At the DD-PBE0 on HSE06 geometries level, a Nb_{Zr}-V_{O} pair in monoclinic ZrO2 (space group P2_1/c) (charge -2, spin 1/2, on the O site with 4 Zr at a mean 2.21 Å, about C1 symmetry, nucleus: Nb with 6 O at 2.07 to 2.36 Å, part of the defect and with the most spin) (remark: transition-metal guests' couplings missed their lab check; much of the isotropic part may be the PAW potential's error; the PAW potential put a test molecule's isotropic part far off; the orbital term is left out, and may be large) shows an isotropic ⁹³Nb hyperfine coupling a of -186 MHz.
According to r2SCAN on HSE06 geometries, a Nb_{Hf}-O_{i} pair in monoclinic HfO2 (charge 0, spin 1/2, about C1 symmetry, nucleus: Nb with 7 O at 1.93 to 2.33 Å, part of the defect, 3.66 Å from the atom with the most spin) (remark: transition-metal guests' couplings missed their lab check; this charge is never the stable one; in a test radical the isotropic part was over 25% off the all-electron value) has an isotropic ⁹³Nb hyperfine coupling a of 0.30 MHz and an axial ⁹³Nb hyperfine coupling b (A∥ = a + 2b) of 0.38 MHz.